DFT results

Within r²SCAN, Ca8Rh3Pd2 in Cmmm is found to have a DOS at the Fermi level of 0.53 per eV per atom.
Ba2MgGa4Al3 in P-4m2 was studied in r²SCAN, where its DOS at the Fermi level equals 0.31 per eV per atom.
ScNi2P2 in I4/mmm was studied in r²SCAN, where its DOS at the Fermi level equals 0.27 per eV per atom.
Within r²SCAN, ZrVAl in Imma is found to have a DOS at the Fermi level of 0.61 per eV per atom.
Within r²SCAN, La2NiAgZn in P21/m is found to have a DOS at the Fermi level of 0.85 per eV per atom.
Within r²SCAN, CaRhBN in P4/nmm is found to have a DOS at the Fermi level of 0.24 per eV per atom.
Zr2V3Al in R-3m was studied in r²SCAN, where its DOS at the Fermi level equals 0.96 per eV per atom.
Within r²SCAN, YPtAl11 in C2/m is found to have a DOS at the Fermi level of 0.44 per eV per atom.
HfCrAs2 in P-3m1 was studied in r²SCAN, where its DOS at the Fermi level equals 0.35 per eV per atom.
Within r²SCAN, YbAg2 in Imma is found to have a DOS at the Fermi level of 0.57 per eV per atom.
Sc2CoGeSi in C2/m was studied in r²SCAN, where its DOS at the Fermi level equals 0.54 per eV per atom.
Within r²SCAN, Ca8AgSn2 in C2/m is found to have a DOS at the Fermi level of 0.49 per eV per atom.